First-principles data

* free-standing ZrO2 slab (parent phase: polar orthorhombic Pca21, orientation: (101), cation layers: 8), polar axis c, with 1 × (O replaced by 2 Cl) on each face per 37 Å² cell, faces named by its polarization as cut: LDA on r2SCAN+rVV10 geometries (remark: not checked against measurements; the film left that phase as it relaxed, and what it became depends on the search) surface excess energy per unit area, averaged over the top and bottom surfaces and referenced to the crystal and free HCl and H2O at 0 K 0.598 J/m2, E − E_ref (ref.: bulk monoclinic P21/c with isolated HCl and H2O at 0 K) 213.2 meV per cation, ΔE per O → 2 Cl exchange vs. the bare slab (HCl in, H2O out, negative if favorable) -3.297 eV, vacuum level of the positively polarized surface relative to the negatively polarized surface 0.01 eV
* a free-standing (111) film of 5 cation layers cut from polar orthorhombic (Pca21) HfO2, polar axis c, with 3 H2O taken up on each face per 45 Å² cell: LDA on r2SCAN+rVV10 geometries (remark: not checked against measurements; includes the effect of the field from its faces' net charge) slab energy in excess of the bulk crystal and free H2O at 0 K, divided by the total area of both surfaces -0.178 J/m2, formation energy relative to monoclinic P21/c bulk and gas-phase H2O at 0 K -1.2 meV per cation
* free-standing Hf0.5Zr0.5O2 slab (parent phase: polar orthorhombic Pca21, orientation: (001), cation layers: 6), polar axis c, Hf and Zr in alternate planes, at -1.5% biaxial strain, bare, faces named by its polarization as cut: LDA on r2SCAN+rVV10 geometries (remark: not checked against measurements; the film left that phase as it relaxed, and what it became depends on the search) (E_slab − N·E_bulk)/(2A), with E_bulk at the same strain as the slab 1.725 J/m2, energy with respect to strain-free monoclinic bulk (P21/c) 501.8 meV per cation, vacuum level of the positively polarized surface relative to the negatively polarized surface 0.00 eV